Crystal & Space group & System & Method & Remark & Result & observed \\
\hline
AlAs$_2$Ga$_3$P$_2$(010) surface & Cm, #8 & film thickness 8.0 Å & HSE06@PBE & - & calculated smallest valence-to-conduction band gap at the same k-point 2.283 eV & - \\
AsGaIn$_2$P$_2$ & Cc, #9 & Sn replacing In (SnIn) (next to 1 As and 3 P), 25% Sn doping & DFT-r2SCAN & - & lattice parameter a 7.181 Å; b-axis length 12.45 Å; lattice constant c 7.168 Å; average bond length at the dopant site (4 nearest neighbors) 2.643 Å; atomic volume change ΔΩ/Ω$_0$ 2.437 % & - \\
AlGaO$_8$P$_2$ & C2, #5 & - & MACE-MPA-0 (machine-learned potential) & - & Hill shear modulus 25.69 GPa; VRH-averaged elastic modulus E 49.79 GPa; GaPO$_4$–AlPO$_4$ mixing energy (C2221 endmembers as reference) -1.909 meV/atom; ν$_{VRH}$ -0.031; polycrystalline longitudinal sound velocity 4.468 km/s; transverse acoustic velocity v$_T$ in polycrystalline form 3.206 km/s & - \\
Al$_5$Mg & C2/m, #12 & - & DFT-PBEsol & - & atomic volume 17.1 A^3/atom & - \\
AlGa$_2$P$_3$ & P3m1, #156 & Pb replacing Ga (PbGa) (site 3 of 4), site fraction 1/12 & DFT-PBEsol & doubtful & total magnetic moment per cell 0.250 Bohr magnetons; largest local spin magnetic moment μ$_{spin}$ 0.027 Bohr magnetons & - \\
Ru2Ir & C2/m & - & DFT-PBE & - & formation energy per atom -0.04 eV/atom & - \\
B$_{12}$La(001) surface & Fm$\bar{3}$m, #225 & film thickness 7.6 Å & PBE+rVV10L & doubtful: it includes the strain energy of another functional's geometry & surface energy γ 3.58 J/m^2 & - \\
Mo$_2$NbS$_8$W & P1, #1 & neutral vacancy on the S sublattice (VS) (site 3 of 8), supercell size: 24 atoms & GFN1-xTB (tight binding) & - & density of electronic states g(E) within roughly 0.4 eV on either side of the Fermi level 0.368 states/eV per atom & - \\
Bi$_2$AlRuO$_6$ & R$\bar{3}$ & - & DFT-PBEsol & doubtful & density of electronic states g(E) within roughly 0.4 eV on either side of the Fermi level 0.354 states/eV per atom; spin polarisation of the electronic states near the Fermi level -63.72 % & - \\
O$_2$PbSn & P4mm, #99 & 2D form, layer count 1 & DFT-r2SCAN & doubtful & E$_{vac}$ − E$_{CBM}$ 2.98 eV & - \\
NiCu & C2/m & (100) surface, 12.1 Å film & DFT-PBEsol & - & mean nearest-neighbor separation 2.433 Å; z$_{max}$ − z$_{min}$ of the slab's atomic positions 10.19 Å; shortest interatomic contact 2.396 Å & - \\
MnSb$_2$Si & P3m1, #156 & - & PET-OMat-S (machine-learned potential) & - & C$_{44}$ 4.38 GPa; ν$_{VRH}$ 0.411; polycrystalline longitudinal sound velocity 3.056 km/s; transverse acoustic velocity v$_T$ in polycrystalline form 1.190 km/s; θ$_D$ from the mean sound velocity 131.0 K & - \\
Mo$_2$Te$_6$W & - & 2D form & MACE-MPA-0+D3(BJ) (machine-learned potential) & doubtful: the cell and its end members may not have kept one structure & ΔE$_{mix}$ vs. isostructural 2D MoTe$_2$ and 2D WTe$_2$ 5.738 meV/atom & - \\
HgS$_2$Zn(11$\bar{2}$0) surface & P3m1, #156 & film thickness 5.9 Å & PET-OMat-S+D3(BJ) (machine-learned potential) & - & surface energy γ 0.43 J/m^2 & - \\
IrO$_4$Rh(010) surface & Cmmm, #65 & film thickness 6.4 Å & DFT-PBE & - & surface energy γ 1.06 J/m^2 & - \\
GaAl5N6 & P3m1 & neutral Al-on-Ga antisite, 48-atom cell, from the pure elements & PET-OMat-S (machine-learned potential) & - & defect formation enthalpy ΔH$_f$ -1.92 eV & - \\
CSi7 & Cm & (010) surface, 7.3 Å film & DFT-r2SCAN & - & surface energy γ 1.35 J/m^2 & - \\
GaMgRuZr & F$\bar{4}$3m, #216 & - & DFT-PBEsol & - & density of electronic states g(E) within roughly 0.4 eV on either side of the Fermi level 0.580 states/eV per atom & - \\
C$_3$Nb$_2$TaV & R3m, #160 & neutral vacancy on the Ta sublattice (v$_{Ta}$), 28-atom host supercell, chemical potentials taken from the elemental phases & DFT-PBE & - & defect formation enthalpy ΔH$_f$ 5.15 eV & - \\
Al$_2$AsSb(11$\bar{2}$0) surface & R3m, #160 & film thickness 10.6 Å & DFT-PBE & - & surface energy γ 0.55 J/m^2 & - \\
GaAlN2 & Cm & (010) surface, 6.3 Å film & DFT-PBE & - & calculated smallest valence-to-conduction band gap at the same k-point 2.214 eV & - \\
h-Al$_2$Ti & - & - & DFT-PBE & - & formation energy per atom -0.43 eV/atom & - \\
BC$_2$P & P222$_1$, #17 & - & HSE06@PBE & - & calculated band gap 1.57 eV & - \\
face-centered cubic Cu & - & neutral lattice vacancy (VCu), 27-atom host supercell, chemical potentials taken from the elemental phases & DFT (LDA) & - & defect formation enthalpy ΔH$_f$ 1.29 eV & Cu (Fm-3m): vacancy formation energy = 1.29 eV (monovacancy) \\
Ge$_3$N$_4$ & I$\bar{4}$3d, #220 & C replacing N (CN), site fraction 1/16 & DFT-PBE & - & lattice parameter a 6.922 Å; average bond length at the dopant site (3 nearest neighbors) 1.926 Å; atomic volume change ΔΩ/Ω$_0$ 1.074 % & - \\
Ga$_2$SSe & - & neutral vacancy on the Ga sublattice (VGa) (next to 1 Ga and 3 S) in a sheet, supercell size: 36 atoms & DFT-PBEsol & doubtful & work function φ 5.62 eV & - \\
AlGa(10$\bar{1}$0) surface & R$\bar{3}$m, #166 & film thickness 10.1 Å & PBE+D3 & - & calculated band gap 0.00 eV & - \\
Cu2AlGaS4 & I-4 & - & DFT-PBEsol & doubtful & mean high-frequency relative permittivity 7.817; n$_{avg}$ (long-wavelength limit, mean over directions) 2.796 & - \\
InGaPAs & R3m & - & PW91 & - & calculated band gap 0.00 eV & - \\
K$_3$NbO$_9$SbTa & Amm2, #38 & - & MACE-MPA-0 (machine-learned potential) & - & maximum zone-centre vibrational frequency of the computational cell 821.1 1/cm & - \\
Fe2PtPd & Pmmm & (110) surface, 8.7 Å film & MACE-MPA-0 (machine-learned potential) & - & surface energy γ 1.65 J/m^2 & - \\
SnSiO4 & Cmmm & (010) surface, 9.6 Å film & DFT (LDA) & - & E$_{vac}$ − E$_{CBM}$ 5.78 eV & - \\